First-principles data

alpha-Al2O3 (space group R-3c), vacancy of Al, charge +1, spin 1, about C1 symmetry, nucleus: Al with 6 O at 1.84 to 1.96 Å, 1.91 Å from the atom with the most spin by hybrid DFT (HSE06) (remark: the state is in doubt) => quadrupole coupling eQVzz/h of ²⁷Al 6.55 MHz, field-gradient asymmetry η 0.31, net spin on the atom (in its Voronoi cell) -0.005 electrons, net s spin on the atom (in its PAW sphere) -0.002 electrons, net p spin on the atom (in its PAW sphere) -0.003 electrons, net d spin on the atom (in its PAW sphere) -0.001 electrons
wurtzite AlN, interstitial Al (Al_i), charge 0, spin 1/2, about Cs symmetry, nucleus: Al with 4 N at 1.87 to 1.91 Å, 2.83 Å from the atom with the most spin by DD-PBE0 on HSE06 geometries => quadrupole coupling eQVzz/h of ²⁷Al -2.33 MHz, net spin on the atom (in its Voronoi cell) 0.008 electrons
β-Ga2O3 (space group C2/m), Al on Ga's site next to interstitial O, charge -1, spin 1/2, on the Ga site with 6 O at a mean 2.00 Å, about C1 symmetry, nucleus: Al with 6 O at 1.81 to 2.02 Å, part of the defect, 3.47 Å from the atom with the most spin by r2SCAN on HSE06 geometries (remark: this charge is never the stable one) => quadrupole coupling eQVzz/h of ²⁷Al -6.02 MHz, net spin on the atom (in its Voronoi cell) 0.001 electrons